DFT results

crystal	symmetry	case	theory	remark	result
AlSb	Cm	-	r2SCAN	doubtful	density of states within about 0.2 eV of the Fermi energy 0.257 states/eV per atom
NiCo$_{3}$Mn$_{4}$(1 0 0) slab	I4/mmm	10.0 Å thick	HSE06	-	density of states within about 0.2 eV of the Fermi energy 0.384 states/eV per atom; spin polarization P close to the Fermi level -31.80 %; maximum site-projected spin moment 3.962 μB
AlIr$_{2}$W(1 1 0) slab	P4/mmm	8.0 Å thick	PBEsol	-	density of states within about 0.2 eV of the Fermi energy 0.653 states/eV per atom
Ag$_{2}$BaBSe$_{4}$(1 0 0) slab	I$\bar{4}$2m	17.0 Å thick	r2SCAN+D3(BJ)+SOC	-	density of states within about 0.2 eV of the Fermi energy 0.377 states/eV per atom
Y4ScS4	I4/m	-	HISS	-	density of states within about 0.2 eV of the Fermi energy 0.527 states/eV per atom
Al$_{4}$CuRu	-	(100)-oriented film, ≈12-Å-thick layer	HSE06	doubtful	density of states within about 0.2 eV of the Fermi energy 0.310 states/eV per atom
Ga$_{3}$Pd	-	(100)-oriented film, thickness ≈ 8 Å, Cd substituted for the outermost Ga	SCAN+rVV10	-	density of states within about 0.2 eV of the Fermi energy 0.350 states/eV per atom
WTaSi	-	(010)-oriented film, approximately 9 Å in thickness, {100}-oriented in the parent tetragonal frame, niobium in place of the outermost tantalum	PBEsol	-	density of states within about 0.2 eV of the Fermi energy 0.895 states/eV per atom
Sn$_{3}$Ru$_{4}$Sc(1 0 0) slab	I4/mmm	6.7 Å thick	HSE06	-	density of states within about 0.2 eV of the Fermi energy 0.396 states/eV per atom
Ga$_{2}$Au$_{8}$Mg(1 1 0) slab	C2/m	7.7 Å thick	r2SCAN	-	density of states within about 0.2 eV of the Fermi energy 0.239 states/eV per atom
Al$_{4}$AuSc$_{5}$	P4/mmm	-	BEEF-vdW	doubtful	density of states within about 0.2 eV of the Fermi energy 0.705 states/eV per atom
Ni$_{5}$Pd	P$\bar{6}$2m	-	HSE12s	-	density of states within about 0.2 eV of the Fermi energy 0.238 states/eV per atom; spin polarization P close to the Fermi level -3.72 %; maximum site-projected spin moment 0.997 μB
AlCu$_{3}$Ni$_{4}$(1 0 0) slab	I4/mmm	7.2 Å thick	PBEsol	-	density of states within about 0.2 eV of the Fermi energy 0.789 states/eV per atom
AsP	R-3m	sheet, 3 layers	rVV10	-	density of states within about 0.2 eV of the Fermi energy 0.172 states/eV per atom
NiYO$_{3}$(0 0 1) slab	Pnma	10.3 Å thick	r2SCAN+rVV10	-	density of states within about 0.2 eV of the Fermi energy 0.119 states/eV per atom; spin polarization P close to the Fermi level 98.88 %; maximum site-projected spin moment 0.996 μB
PdPtSrO$_{6}$(11$\bar{2}$0) slab	P312	10.4 Å thick	r2SCAN	-	density of states within about 0.2 eV of the Fermi energy 0.855 states/eV per atom
Rb(0 0 1) slab	I4/mmm	5.3 Å thick	MS1	doubtful	density of states within about 0.2 eV of the Fermi energy 1.230 states/eV per atom
In2BiTe	Cmcm	(010) surface, 8.9 Å film	PBEsol	doubtful	density of states within about 0.2 eV of the Fermi energy 0.366 states/eV per atom
AgAuSc(1 0 0) slab	P4/nmm	7.0 Å thick	PBEsol	-	density of states within about 0.2 eV of the Fermi energy 0.594 states/eV per atom
Pd$_{2}$ZrLaSb$_{2}$	-	(11$\bar{2}$0)-oriented film, film thickness ~9 Å, plane indexed on the ordered lattice, Gd replacing the outermost La atoms	PBEsol	-	density of states within about 0.2 eV of the Fermi energy 0.979 states/eV per atom; spin polarization P close to the Fermi level -27.10 %; maximum site-projected spin moment 6.972 μB
LiZrSe2	-	(11-20) film, about 11 Å thick, with Te for the outermost Se	r2SCAN	-	density of states within about 0.2 eV of the Fermi energy 0.307 states/eV per atom
NiSiP$_{2}$(11$\bar{2}$0) slab	P3m1	6.9 Å thick	r2SCAN+rVV10	-	density of states within about 0.2 eV of the Fermi energy 0.522 states/eV per atom
MoZrGe(1 0 0) slab	Pnma	3.5 Å thick	LDA	-	density of states within about 0.2 eV of the Fermi energy 0.973 states/eV per atom
YGa3Al2	P-3m1	(10-10) surface, 7.8 Å film	r2SCAN	-	density of states within about 0.2 eV of the Fermi energy 0.326 states/eV per atom
Ni$_{2}$SrSi$_{2}$N(1 0 0) slab	I4/mmm	5.7 Å thick	HSE06	-	density of states within about 0.2 eV of the Fermi energy 0.291 states/eV per atom
Pd$_{2}$LaSbP	P4/nmm	-	r2SCAN	doubtful	density of states within about 0.2 eV of the Fermi energy 0.346 states/eV per atom
InAg$_{2}$Mg$_{8}$(0 1 0) slab	Imm2	14.2 Å thick	v2-sregTM	doubtful	density of states within about 0.2 eV of the Fermi energy 0.452 states/eV per atom
PtSc$_{6}$Se$_{2}$(10$\bar{1}$0) slab	P$\bar{6}$2m	19.4 Å thick	HSE12s	-	density of states within about 0.2 eV of the Fermi energy 0.807 states/eV per atom
SnMgP	-	(100)-oriented film, film thickness ~9 Å, plane indexed on the ordered lattice, Cd replacing the outermost Mg atoms	r2SCAN	doubtful	density of states within about 0.2 eV of the Fermi energy 0.293 states/eV per atom
GaNiYb(0 0 1) slab	Pnma	14.7 Å thick	HSE06	-	density of states within about 0.2 eV of the Fermi energy 0.503 states/eV per atom
AgPdLa$_{2}$Ge$_{2}$(11$\bar{2}$0) slab	P$\bar{6}$m2	8.8 Å thick	HISS	-	density of states within about 0.2 eV of the Fermi energy 0.627 states/eV per atom
NbTiSi$_{4}$(0 0 1) slab	C2/m	14.3 Å thick	r2SCAN	-	density of states within about 0.2 eV of the Fermi energy 0.444 states/eV per atom